DFT-HSE06 gives a (11-20) film of Mo₂TaC (~8 Å thick, indexed on the ordered crystal's axes, outermost Mo replaced by W) an electron work function of 4.05 eV.
DFT-r2SCAN predicts that the (010) surface of Sr2PdGe2 (C2/m) (8.8 Å film) has an electron work function of 2.92 eV.
AM05 predicts that the tetragonal AlCu₂Ni(100) surface (I4/mmm) (5.3 Å thin film) has an electron work function of 4.29 eV.
vdW-DF2 predicts that the tetragonal Rh₃Ir₄(001) surface (I4/mmm) (13.3 Å thin film) has an electron work function of 5.37 eV.
MS0 predicts that the monoclinic AuFeSb₄(010) surface (P2₁/c) (12.8 Å thin film) (remark: doubtful) has an electron work function of 4.23 eV.
optB88-vdW predicts that the monoclinic Bi₆Y₅La(010) surface (C2/m) (20.0 Å thin film) has an electron work function of 4.06 eV.
WC gives the tetragonal Mo₂Ta(110) surface (P4/mmm) (6.7 Å thin film) an electron work function of 4.45 eV.
DFT-PBEsol gives a (100) film of Pt₈Ti (approximately 8 Å thick, with Ni on the outermost Pt sites) an electron work function of 4.66 eV.
DFT (LDA) predicts that the trigonal Sn₇In₂(101̄0) surface (P3̄1m) (19.7 Å thin film) has an electron work function of 4.06 eV.
DFT-PBEsol gives the tetragonal AlAg(100) surface (P4/nmm) (8.6 Å thin film) an electron work function of 4.16 eV.
DFT-HSE06 gives the hexagonal PdScSi(112̄0) surface (P6̄m2) (6.3 Å thin film) (remark: doubtful: the cells may differ in a second way, such as a distortion that only some of them made, so their differences needn't come from the stated change) an electron work function of 4.13 eV.
DFT-PBEsol predicts that the (100) surface of FeRhPd (P4/nmm) (5.4 Å film) (remark: doubtful: the cells may differ in a second way, such as a distortion that only some of them made, so their differences needn't come from the stated change) has an electron work function of 4.68 eV.
rMS-RPBEl gives a (101) film of Sn₄AuIr (~11 Å slab cut parallel to {111} of the cubic parent structure, with Pb occupying the outermost Sn sites) an electron work function of 3.60 eV.
DFT (LDA) gives the tetragonal NiTiGe₂(100) surface (P4/nmm) (3.7 Å thin film) an electron work function of 4.76 eV.
DFT-PBEsol gives the (100) surface of CaAu2GaAl (I-4m2) (6.2 Å film) an electron work function of 3.81 eV.
r2SCAN+rVV10 predicts that the monoclinic Mn₂V₆Ti(100) surface (C2/m) (17.6 Å thin film) has an electron work function of 4.23 eV.